Calculated properties

formula; case; theory; remark; result
bare α-Al2O3(0001); "surface Al atom (bonded to 3 O, and to F of the adsorbate; 0.3 Å above the adsorbate-free surface's top heavy atom) beside reacted CF3COOH (split into C2F3O2 (on Al) and H (on O)), coverage 0.73 per nm²"; r²SCAN ΔSCF on r²SCAN+rVV10 geometries; "its lab check passed, but had no case like this; its calibration, in a metal, may not carry over; other products may be lower"; core-level Al 2p3/2 binding energy (from the vacuum level of the adsorbate-free surface, calibrated to one measured line) 79.09 eV
bare RuAl(110); "surface Al atom (bonded to 6 Ru and 2 Al, and to O of the adsorbate; 0.1 Å above the adsorbate-free surface's top heavy atom) beside intact adsorbed AlMe2(OiPr), coverage 1.00 per nm²"; r²SCAN ΔSCF on r²SCAN+rVV10 geometries; "its lab check passed, but had no case like this; its calibration, in a metal, may not carry over; at best metastable, as a reacted form is lower"; core-level Al 2p3/2 binding energy (from the Fermi level, calibrated to one measured line) 72.31 eV
clean AlN(10-10); "surface Al atom (bonded to 3 N, and to Cl of the adsorbate; 0.1 Å below the adsorbate-free surface's top heavy atom; one of 2 alike) beside intact adsorbed SiH2Cl2, 1.08 nm⁻² coverage"; HSE06 ΔSCF on r²SCAN+rVV10 geometries; "its lab check passed, but had no case like this; its calibration, in a metal, may not carry over; at best metastable, as a reacted form is lower"; core-level Al 2p3/2 binding energy (from the vacuum level of the adsorbate-free surface, calibrated to one measured line) 78.20 eV
clean NiAl(110); "surface Al atom (bonded to 6 Ni and 4 Al, and to O of the adsorbate; level with the adsorbate-free surface's top heavy atom; one of 2 alike) beside intact adsorbed acetone, 1.08 nm⁻² coverage"; RPBE ΔSCF on r²SCAN+rVV10 geometries; "its lab check passed, but had no case like this; its calibration, in a metal, may not carry over"; core-level Al 2p3/2 binding energy (from the Fermi level, calibrated to one measured line) 72.89 eV
bare Al(111); "surface Al atom (bonded to 6 Al, and to N of the adsorbate; 0.5 Å above the adsorbate-free surface's top heavy atom) beside the adsorbed product of the step Hf(NMe2)4 → Hf(NMe2)3* + NMe2*, coverage 0.91 per nm²"; r²SCAN ΔSCF on r²SCAN+rVV10 geometries; "its lab check passed, but had no case like this; the product may have lower forms"; "core-level Al 2p3/2 binding energy (from the Fermi level, calibrated to one measured line) 73.03 eV; core-level Al 2p3/2 binding-energy shift (relative to the substrate's own line) 0.38 eV; initial-state part of the Al 2p3/2 shift (relative to the substrate's own line) 0.35 eV; final-state (screening) part of the Al 2p3/2 shift (relative to the substrate's own line) 0.03 eV"
hydroxylated wurtzite ZnO(0001), with 5.6 bridging OH per nm²; "Al atom (in AlCl2; bonded to 2 Cl, and to 2 O of the surface) of the adsorbed product of the step O-H* + AlCl3 → O-AlCl2* + HCl, coverage 0.92 per nm²"; HSE06 ΔSCF on r²SCAN+rVV10 geometries; "its lab check passed, but had no case like this; the slab has an unscreened polarization field; the slab's own field lowers the top's lines by roughly 0.2 eV against the substrate's; its calibration, in a metal, may not carry over; the product may have lower forms"; core-level Al 2p3/2 binding energy (from the vacuum level of the adsorbate-free surface, calibrated to one measured line) 77.43 eV
silanol-terminated SiO2 (α-cristobalite, (101) face) with 4.9 single ≡Si–OH sites per nm²; Al atom (bonded to Cl, and to O of the surface) of intact adsorbed AlCl, 0.61 nm⁻² coverage; r²SCAN ΔSCF on r²SCAN+rVV10 geometries; "its lab check passed, but had no case like this; its calibration, in a metal, may not carry over; at best metastable, as a reacted form is lower"; core-level Al 2p3/2 binding energy (from the vacuum level of the adsorbate-free surface, calibrated to one measured line) 79.97 eV
CoSi2(111) (bare, Si-Co-Si termination); "Al atom (in C2H5Al; bonded to C, and to 3 Si and 3 Co of the surface) of reacted AlEt3 (split into C2H5Al (on Co and Si) and 2 × C2H5 (on Si)), 0.91 nm⁻² coverage"; RPBE ΔSCF on r²SCAN+rVV10 geometries; "its lab check passed, but had no case like this; its calibration, in a metal, may not carry over; other products may be lower"; core-level Al 2p3/2 binding energy (from the Fermi level, calibrated to one measured line) 72.57 eV